Computed values

TlCdInBr6 (P312), (11-20) surface, 7.0 Å film by SG4 → ionization potential 6.99 eV
rhombohedral Ge1 Hf1 O3(11-20) surface (R3m, No. 160), 5.8 Å thick film by EV93 → ionization potential 5.74 eV
MgCdZn3Te5, (010) film, about 9 Å thick (on the ordered crystal's own axes), with Se for the outermost Te by LDA → ionization potential 5.63 eV
rhombohedral In1 Sb1 Sn1 Te4 (R3m, No. 160), 2D sheet, 1L by r²SCAN+rVV10 (remark: doubtful) → ionization potential 5.35 eV
trigonal B1 Ga3 N3 P1(11-20) surface (P3m1, No. 156), 7.9 Å thick film by r2SCAN → ionization potential 5.23 eV
HfSn2S3Se3 (R3), sheet, 2 layers by rVV10 (remark: doubtful) → ionization potential 5.98 eV
orthorhombic Hg1 Te2 Zn1(100) surface (Pna21, No. 33), 11.5 Å thick film by r²SCAN+SOC → ionization potential 5.11 eV
monoclinic Al3 B1 N1 P3(010) surface (Cm, No. 8), 3.5 Å thick film by HSE12 → ionization potential 6.46 eV
Pd1 Se4 Sn1, 2D sheet by vdW-DF-C09 → ionization potential 5.78 eV
monoclinic Hf3 S2 Se6 Ti1 (C2, No. 5), 2D sheet, 2-layer stack by rev-vdW-DF2 (remark: doubtful: the cells may differ in a second way, such as a distortion that only some of them made, so their differences needn't come from the stated change) → ionization potential 5.77 eV
monoclinic Cu3 S2 Tl1(100) surface (C2/m, No. 12), 13.3 Å thick film by PBEsol → ionization potential 4.00 eV
monoclinic Ag1 Cd1 In1 Se3(010) surface (Cm, No. 8), 8.5 Å thick film by vdW-DF3-opt2 → ionization potential 5.69 eV
rhombohedral Cd1 Pb3 S2 Se2(10-10) surface (R-3m, No. 166), 3.6 Å thick film by N12 → ionization potential 4.15 eV
triclinic Ca1 Nb1 O4(110) surface (P-1, No. 2), 11.2 Å thick film by PBEsol → ionization potential 5.94 eV
trigonal Mn2 O6 Ti1(10-10) surface (P-31m, No. 162), 4.1 Å thick film by HSE06 (remark: not the ground state) → ionization potential 6.55 eV
tetragonal Ge1 Sc2 Te4(100) surface (I-4m2, No. 119), 8.7 Å thick film by HSEsol → ionization potential 5.11 eV